HSE06 ΔSCF on r²SCAN+rVV10 geometries run on bare (-111) surface of monoclinic ZrO2, C atom (bonded to 4 F) of intact adsorbed CF4, coverage 0.75 per nm² (remark: its lab check passed, but had no case like this; less sure, as electrons probably drifted into a level that the hole pulls down) finished: BE(C 1s) relative to E_vac of the surface prior to adsorption (single-line experimental calibration) = 301.57 eV
r²SCAN ΔSCF on r²SCAN+rVV10 geometries run on amorphous Al2O3 with a surface OH density of 7.2 nm⁻², C atom (bonded to 2 H, N and C; one of 6 alike) of intact adsorbed Ta(NtBu)(NEt2)3, coverage 0.45 per nm² (remark: its lab check passed, but had no case like this; one small patch, and a learned potential made the glass; the surface is metastable, as it has a lower form; at best metastable, as a reacted form is lower) finished: BE(C 1s) relative to E_vac of the surface prior to adsorption (single-line experimental calibration) = 289.99 eV
PBEsol ΔSCF on r²SCAN+rVV10 geometries run on Ru(0001)-p(2×2)-O (θ = 1/4, hcp sites), C atom (bonded to 3 C and N; one of 2 alike) of intact adsorbed Mo(NtBu)2(NMe2)2, coverage 0.57 per nm² (remark: its lab check passed, but had no case like this) finished: binding energy of the C 1s photoemission line (zero at the Fermi level, calibrated using one measured line) = 285.80 eV
PBEsol ΔSCF on r²SCAN+rVV10 geometries run on clean β-Si3N4(0001) slab, C atom (bonded to H, 2 C and Zr) of intact adsorbed ZrCp(NMe2)3, coverage 0.67 per nm² (remark: its lab check passed, but had no case like this; the surface is metastable, as it has a lower form; partly dissociated, with a bond stretched by over 18%) finished: BE(C 1s) relative to E_vac of the surface prior to adsorption (single-line experimental calibration) = 289.32 eV
r²SCAN ΔSCF on r²SCAN+rVV10 geometries run on Si0.5Ge0.5(100)-(2×1) slab whose dimer atoms each carry one H, C atom (in C2H5Zn; bonded to 2 H, C and Zn) of the adsorbed product of the step Si-H* + ZnEt2 → Si-ZnEt* + C2H6, coverage 0.82 per nm² (remark: its lab check passed, but had no case like this; one random arrangement of the alloy; the product may have lower forms) finished: BE(C 1s) relative to E_vac of the surface prior to adsorption (single-line experimental calibration) = 288.36 eV
RPBE ΔSCF on r²SCAN+rVV10 geometries run on clean, distorted cubic TaN(100) surface, C atom (bonded to 3 H and C; one of 4 alike) of intact adsorbed SiH3(NiPr2), coverage 0.65 per nm² (remark: its lab check passed, but had no case like this; the thin slab distorts; the surface is metastable, as it has a lower form; the slab is probably too thin, so it may be 0.4 eV off; at best metastable, as a reacted form is lower; the hole is probably overscreened in this small cell) finished: binding energy of the C 1s photoemission line (zero at the Fermi level, calibrated using one measured line) = 285.64 eV
PBEsol ΔSCF on r²SCAN+rVV10 geometries run on surface-hydroxylated bixbyite-structured Y2O3(111) bearing 3.1 bridge-bonded OH per nm², C atom (in C5HF6O2; bonded to 3 F and C; one of 2 alike) of reacted hexafluoroacetylacetone (enol) (split into C5HF6O2 (on Y) and H (on O)), coverage 0.52 per nm² (remark: its lab check passed, but had no case like this; other products may be lower; less sure, as electrons probably drifted into a level that the hole pulls down) finished: BE(C 1s) relative to E_vac of the surface prior to adsorption (single-line experimental calibration) = 296.66 eV
HSE06 ΔSCF on r²SCAN+rVV10 geometries run on 2×1-reconstructed Si(100) slab with both atoms of every dimer singly H-terminated, C atom (in C7H9Mn; bonded to 2 H and 2 C) of the adsorbed product of the step Si-H* + Mn(EtCp)2 → Si-Mn(EtCp)* + EtCpH, coverage 0.85 per nm² (remark: its lab check passed, but had no case like this; the product may have lower forms) finished: BE(C 1s) relative to E_vac of the surface prior to adsorption (single-line experimental calibration) = 290.03 eV
PBEsol ΔSCF on r²SCAN+rVV10 geometries run on clean (111)-oriented Cu2O surface, C atom (in C8H21N2Si; bonded to 2 H, N and C; one of 4 alike) of reacted SiH2(NEt2)2 (split into C8H21N2Si (on Cu and O) and H (on Cu)), coverage 0.81 per nm² (remark: its lab check passed, but had no case like this; another termination may be more stable; the surface is metastable, as it has a lower form; includes a rearrangement of the slab; other products may be lower) finished: BE(C 1s) relative to E_vac of the surface prior to adsorption (single-line experimental calibration) = 291.61 eV
HSE06 ΔSCF on r²SCAN+rVV10 geometries run on clean (11-20) surface of the 4H polytype of SiC, surface C atom (bonded to H and 3 Si; level with the adsorbate-free surface's top heavy atom) beside reacted HF (split into F (on Si) and H (on C)), coverage 0.93 per nm² (remark: other products may be lower) finished: BE(C 1s) relative to E_vac of the surface prior to adsorption (single-line experimental calibration) = 288.66 eV, C 1s binding energy shift relative to the substrate peak = 0.77 eV
PBEsol ΔSCF on r²SCAN+rVV10 geometries run on amorphous Ta2O5 with 4.7 OH per nm², C atom (in C8H19N2Ta; bonded to 3 H and C; one of 5 alike) of the adsorbed product of the step O-H* + O-Ta(NtBu)(NEt2)2* → (O)2Ta(NtBu)(NEt2)* + HNEt2 (earlier: Ta(NtBu)(NEt2)3 binds at O-H and loses NEt2 as HNEt2), coverage 0.79 per nm² (remark: its lab check passed, but had no case like this; one small patch, and a learned potential made the glass; the surface is metastable, as it has a lower form; the product may have lower forms) finished: BE(C 1s) relative to E_vac of the surface prior to adsorption (single-line experimental calibration) = 289.11 eV
RPBE ΔSCF on r²SCAN+rVV10 geometries run on pristine Pd(111), C atom (bonded to 3 H and N; one of 4 alike) of intact adsorbed SiMe2(NMe2)2, coverage 0.95 per nm² (remark: its lab check passed, but had no case like this) finished: binding energy of the C 1s photoemission line (zero at the Fermi level, calibrated using one measured line) = 285.41 eV
r²SCAN ΔSCF on r²SCAN+rVV10 geometries run on pristine Ir(111), C atom (bonded to H, 2 C and Co; C-C 1.50 to 1.51 Å, C-Co 2.02 Å) of intact adsorbed CoCp2, coverage 0.98 per nm² (remark: its lab check passed, but had no case like this; partly dissociated, with a bond stretched by over 18%; may be in another magnetic state) finished: binding energy of the C 1s photoemission line (zero at the Fermi level, calibrated using one measured line) = 283.31 eV
HSE06 ΔSCF on r²SCAN+rVV10 geometries run on hydroxylated anatase TiO2(001) surface (4.7 terminal OH/nm²), C atom (in C2H3O2; bonded to 3 H and C) of the adsorbed product of the step OH* + AcOH → OAc* + H2O, coverage 0.78 per nm² (remark: the real surface's full reconstruction is left out; the product may have lower forms) finished: BE(C 1s) relative to E_vac of the surface prior to adsorption (single-line experimental calibration) = 290.55 eV
r²SCAN ΔSCF on r²SCAN+rVV10 geometries run on amorphous HfO2 with a surface OH density of 6.7 nm⁻², C atom (in C8H24N4Ta; bonded to 3 H and N; one of 8 alike) of the adsorbed product of the step O-H* + Ta(NMe2)5 → O-Ta(NMe2)4* + HNMe2, coverage 0.84 per nm² (remark: its lab check passed, but had no case like this; one small patch, and a learned potential made the glass; the product may have lower forms) finished: BE(C 1s) relative to E_vac of the surface prior to adsorption (single-line experimental calibration) = 290.41 eV
HSE06 ΔSCF on r²SCAN+rVV10 geometries run on (101) surface of α-cristobalite SiO2 with a single-silanol density of 4.9 nm⁻², C atom (in C2H6Ga; bonded to 3 H and C) of the adsorbed product of the step O-GaEt2* → O-GaHEt* + CH2=CH2 (earlier: GaEt3 binds at O-H and loses Et as C2H6), coverage 0.61 per nm² (remark: its lab check passed, but had no case like this; the product may have lower forms) finished: BE(C 1s) relative to E_vac of the surface prior to adsorption (single-line experimental calibration) = 289.92 eV
HSE06 ΔSCF on r²SCAN+rVV10 geometries run on GaN(0001) with OH (θ = 3/4) and H2O (θ = 1/4) coadsorbed on separate top-layer Ga atoms, C atom (in C3H9Si; bonded to 3 H and Si; one of 3 alike) of reacted SiMe3Cl (split into C3H10OSi (with OH from the slab, with no bond to the surface) and Cl (on Ga)), coverage 0.95 per nm² (remark: its lab check passed, but had no case like this; the slab has an unscreened polarization field; the surface is metastable, as it has a lower form; the slab's own field lowers the top's lines by roughly 0.2 eV against the substrate's; other products may be lower) finished: BE(C 1s) relative to E_vac of the surface prior to adsorption (single-line experimental calibration) = 289.23 eV
PBEsol ΔSCF on r²SCAN+rVV10 geometries run on AlN(0001), with OH on three in four of the top Al atoms and H2O on the rest, C atom (in C8H26HfN4; bonded to 3 H and N; one of 8 alike) of reacted Hf(NMe2)4 (turned into C8H26HfN4 (with H2 from the slab, on O)), coverage 1.00 per nm² (remark: its lab check passed, but had no case like this; the slab has an unscreened polarization field; the surface is metastable, as it has a lower form; the slab's own field lowers the top's lines by roughly 0.55 eV against the substrate's; other products may be lower) finished: BE(C 1s) relative to E_vac of the surface prior to adsorption (single-line experimental calibration) = 291.47 eV
PBEsol ΔSCF on r²SCAN+rVV10 geometries run on hydroxylated wurtzite ZnO(10-10), with 3.0 terminal OH, 3.0 bridging OH and 3.0 H2O per nm², C atom (in C6H18HfN3; bonded to 3 H and N; one of 6 alike) of the adsorbed product of the step O-H* + Hf(NMe2)4 → O-Hf(NMe2)3* + HNMe2, coverage 0.75 per nm² (remark: its lab check passed, but had no case like this; the product may have lower forms) finished: BE(C 1s) relative to E_vac of the surface prior to adsorption (single-line experimental calibration) = 289.85 eV
r²SCAN ΔSCF on r²SCAN+rVV10 geometries run on clean NiSi(010) surface (indexed in Pnma with b as the shortest axis), C atom (bonded to 3 H and C; one of 9 alike) of intact adsorbed Ta(NtBu)(NEt2)3, coverage 0.44 per nm² (remark: its lab check passed, but had no case like this; the thin slab distorts; the surface is metastable, as it has a lower form) finished: binding energy of the C 1s photoemission line (zero at the Fermi level, calibrated using one measured line) = 285.57 eV
r²SCAN ΔSCF on r²SCAN+rVV10 geometries run on amorphous InGaZnO4 with a surface OH density of 6.9 nm⁻², C atom (bonded to 3 H and N; one of 2 alike) of intact adsorbed (3-dimethylaminopropyl)dimethylindium, coverage 0.86 per nm² (remark: its lab check passed, but had no case like this; one small patch, and a learned potential made the glass; the surface is metastable, as it has a lower form; partly dissociated, with a bond stretched by over 18%; a bond of the surface opens) finished: BE(C 1s) relative to E_vac of the surface prior to adsorption (single-line experimental calibration) = 290.42 eV
RPBE ΔSCF on r²SCAN+rVV10 geometries run on bare Ta(110), C atom (in C6H18HfN3; bonded to 3 H and N; C-N 1.44 Å) of the adsorbed product of the step Hf(NMe2)4 → Hf(NMe2)3* + NMe2*, coverage 0.81 per nm² (remark: its lab check passed, but had no case like this; the product may have lower forms; the hole is probably overscreened in this small cell; a charge-transfer final state, so the main line may lie higher) finished: binding energy of the C 1s photoemission line (zero at the Fermi level, calibrated using one measured line) = 285.76 eV
r²SCAN ΔSCF on r²SCAN+rVV10 geometries run on hydroxylated rutile SnO2(110) with 4.7 terminal and 4.7 bridging OH per nm², C atom (in C2H3O2; bonded to 2 O and C) of the adsorbed product of the step OH* + AcOH → OAc* + H2O, coverage 0.78 per nm² (remark: its lab check passed, but had no case like this; the product may have lower forms) finished: BE(C 1s) relative to E_vac of the surface prior to adsorption (single-line experimental calibration) = 293.97 eV
r²SCAN ΔSCF on r²SCAN+rVV10 geometries run on bare GaAs(110), C atom (bonded to 3 F and C; C-F 1.33 to 1.36 Å, C-C 1.53 Å) of intact adsorbed hexafluoroacetylacetone (enol), coverage 0.74 per nm² (remark: its lab check passed, but had no case like this; less sure, as electrons probably drifted into a level that the hole pulls down) finished: BE(C 1s) relative to E_vac of the surface prior to adsorption (single-line experimental calibration) = 296.77 eV